Computed values

[rev-vdW-DF2] hydroxylated α-cristobalite SiO2(101) (single silanols, 4.9 OH/nm²), band of the Si-O stretch of OH bonded to Si (mixed with the bend of CH bonded to two C and Hf; the lower in wavenumber of 2 such; 2 modes per cell) at the reacting site after the step O-H* + HfCp(NMe2)3 → O-Hf(C5H5)(NMe2)2* + HNMe2, simulation cell of 1.6 nm² (remark: the product may have lower forms): mean length of the stretching bonds = 1.643 Å
[r²SCAN+rVV10] otherwise hydrogen-covered silicon(001)-2×1 with a top layer of germanium, band of the symmetric Ge-Si stretch of Si bonded to two Ge (one mode per cell) at the reacting site after the step SiH2* → Si* + H2(g) (bridging the two atoms of one dimer (Ge and Ge)), simulation cell of 2.4 nm² (remark: the product may have lower forms): mean length of the stretching bonds = 2.337 Å, Cartesian force constant between the bond's two atoms (along the bond) = 8.7 eV/Å²